Simulation summary

* delafossite PdCoO2 (R-3m), Al substituting for Co, 1 in 7: LDA (remark: doubtful: it includes the strain energy of another functional's geometry) substitution energy E_sub -4.76 eV